DFT results

We ran HSE06 on Cs2LiLaB2O6 (space group Pbcm) and found that its calculated direct gap Eg^dir is 6.09 eV and its calculated electronic band gap Eg with SOC included is 6.10 eV.
We ran HSE06 on HfCuNS (space group R-3m) and found that its calculated direct gap Eg^dir is 2.87 eV, its calculated electronic band gap Eg with SOC included is 1.79 eV and its calculated Eg^dir (with SOC) is 2.82 eV.